DFT results

Q: What does r²SCAN give for Au-197 Moessbauer spectrometry of AuAgTiMg (No. 216)?
A: The quadrupole splitting (Au) is -0.06 mm/s, the field gradient Vzz (Au) is -0.53 ×10²¹ V/m² and the field gradient's asymmetry (Au) is 0.00.

Task: estimate the r2SCAN+U result for MnSbO₄ (No. 109).
Answer: bulk over shear modulus 2.42, longitudinal sound speed 7.20 km/s, transverse sound speed 3.72 km/s, mean sound speed 4.16 km/s, Debye temperature 557 K and minimum lattice thermal conductivity 1.6 W/(m K)

Task: estimate the r2SCAN with HSE06 band edges result for the Bᵢ defect in NbCsB₂O₆ (No. 31) (in the growth that favours it most).
Answer: formation energy with Fermi level in mid gap -1.47 eV

Task: estimate the r²SCAN result for SnAuTb (No. 186).
Answer: field gradient Vzz (Au) 3.77 ×10²¹ V/m², field gradient's asymmetry (Au) 0.00, quadrupole coupling size (Au) 49.9 MHz and highest NQR line (Au) 24.9 MHz